BaRu₂Ga₂C in P4/mmm, no. 123; r2SCAN; ⟨ε2^inter⟩ (800–2500 nm) 25
Tl₄Sn₅Sb₈Se₂₄ in C2/m, no. 12; r2SCAN+rVV10; solar absorptance at zero transmittance 60 %; visible light transmittance of a 10 nm film 29 %; width of the photon-energy range with hyperbolic dispersion 0.00 eV; ⟨ε2^inter⟩ (800–2500 nm) 4.2
CsNaThTe3 in P21/m; r2SCAN+rVV10; ΔEf -1.35 eV/atom
Mg₆NiAu₅ in Cmmm, no. 65; r2SCAN; average Bader volume of Mg 5.6 Å^3; average Bader volume of Ni 21.8 Å^3; average Bader volume of Au 29.4 Å^3
TiGeO₄ in Cmmm, no. 65; r2SCAN; CBM effective mass 0.70 m_0
NaLiMoCl6 in P-31c; r2SCAN+U; total magnetic moment per atom 0.22 μ_B/atom
Mg2WPt9 in P4/mmm; r2SCAN; ΔEf -0.53 eV/atom
Zr3IrCu2 in Cmmm; r2SCAN; V/N 17.5 A^3/atom